DFT results

amorphous InGaZnO4, H atom (neighbours In at 1.78 Å (which has 4 O), In at 1.97 Å (4 O); nearest O at 2.46 and 2.54 Å) at an O vacancy holding one H (charge -1; as H on metal; the missing O was bonded to 2 In and 1 Zn; nearest metals In at 2.0 Å, In at 2.1 Å, Zn at 2.4 Å, Ga at 2.8 Å and Ga at 2.9 Å) by HSE06 on r2SCAN geometries (remark: such values missed their lab check, which had only other elements; a learned potential made the glass; metals trap two of the electrons, and in HSE06 such forms are almost never as stable as charge +1) -> ²H quadrupole coupling constant C_Q 0.074 MHz, quadrupolar asymmetry parameter ηQ 0.16